Calculated properties

GaPdCuO$_{4}$ (#74) was studied in r2SCAN+U, where its distance between the nearest gallium and oxygen atoms equals 1.98 Å, its distance between the nearest copper and oxygen atoms equals 2.02 Å and its distance between the nearest palladium and oxygen atoms equals 2.03 Å.
Au3NbSe4 (P-43m) was studied in r2SCAN+rVV10, where its ratio of bulk to shear moduli (K/G) equals 2.05, its longitudinal elastic wave velocity (v$_{l}$) equals 2.78 km/s, its transverse speed of sound equals 1.51 km/s, its mean sound speed equals 1.68 km/s, its Θ$_{D}$ equals 167 K and its minimum lattice thermal conductivity κ$_{min}$ equals 0.36 W/m-K.
P2TeSe6 (R3) was studied in r2SCAN+rVV10 shifted to the HSE06 gap, where its ordinary refractive index at 589 nm equals 5.61 and its real part of the refractive index for E ∥ c at 589 nm equals 4.32.
ZrSc$_{3}$Li$_{3}$Se$_{8}$ (#166) was studied in r2SCAN shifted to the HSE06 gap, where its refractive index extrapolated to infinite wavelength equals 2.73, its high-frequency dielectric constant ε$_{∞}$ equals 7.46, its RI at 589 nm equals 3.15, its static electronic birefringence equals 0.274, its Δn at 589 nm equals 0.527 and its lowest photon energy with direct absorption coefficient α$_{dir}$ ≥ 1 μm⁻¹ equals 1.89 eV.
Zn$_{3}$PtY$_{4}$ (#123) was studied in r²SCAN, where its Fermi-level DOS projected onto Y 4d orbitals (per eV per Y atom) equals 0.98, its Fermi-level DOS projected onto Pt 5d orbitals (per eV per Pt atom) equals 0.16 and its Fermi-level DOS projected onto Zn 3d orbitals (per eV per Zn atom) equals 0.018.
Within r²SCAN, Ra2Nb2O7 (Cmc21) is found to have a distance between the nearest niobium and oxygen atoms of 1.79 Å and a distance between the nearest radium and oxygen atoms of 2.67 Å.
Within r2SCAN shifted to the HSE06 gap, gadolinium scandate (#194) is found to have a lowest photon energy with direct absorption coefficient α$_{dir}$ ≥ 1 μm⁻¹ of 5.82 eV, a theoretical excess of the optical onset over the energy gap of 1.01 eV, a lowest photon energy with direct absorption coefficient α$_{dir}$ ≥ 10 μm⁻¹ of 6.39 eV, a linear absorption coefficient (direct transitions, 589 nm) of 0.00 per μm and an ideal solar cell efficiency for a 0.5 μm thick absorber with direct absorption only of 0.0 %.
GdTaO4 (P2/c) was studied in r²SCAN, where its bulk modulus B$_{0}$ equals 159 GPa.
calcium erbium sulfide (#62) was studied in r²SCAN, where its distance between the nearest erbium and sulfur atoms equals 2.68 Å and its distance between the nearest calcium and sulfur atoms equals 2.87 Å.
Within r²SCAN, CoFeB (#51) is found to have a B–B nearest-neighbor distance of 1.84 Å, a distance between the nearest cobalt and boron atoms of 2.05 Å and a distance between the nearest iron and boron atoms of 2.16 Å.
NaRb$_{5}$F$_{6}$ (#12) was studied in r²SCAN, where its energy above the ground-state hull equals 42 meV per atom, its cohesive energy of the solid equals 3.68 eV per atom and its density ρ equals 3.79 g/cc.
Within r²SCAN, Au$_{4}$Y$_{3}$Si$_{2}$ (#12) is found to have a distance between the nearest gold and silicon atoms of 2.47 Å and a distance between the nearest yttrium and gold atoms of 3.06 Å.
Fe3Ir (Fm-3m) was studied in r²SCAN, where its wavelength of the reflectance dip equals 430 nm and its minimum reflectance of the dip equals 47 %.
Within r²SCAN, CuNi$_{3}$La$_{2}$P$_{4}$ (#115) is found to have a V$_{zz}$ at the La nucleus of -1.07 ×10²¹ V/m², an EFG asymmetry parameter η at the La site of 0.01, a magnitude of the La quadrupole coupling constant of 5.33 MHz, a highest nuclear quadrupole resonance frequency of lanthanum of 1.14 MHz, a V$_{zz}$ at the Cu nucleus of 1.03 ×10²¹ V/m² and an EFG asymmetry parameter η at the Cu site of 0.00.
Hf2ZrPd4As4 (Pm) was studied in r²SCAN, where its enthalpy of formation equals -0.9 eV per atom.
Within r²SCAN, WTiZnO$_{6}$ (#163) is found to have a splitting of the top two valence bands of 0.05 eV.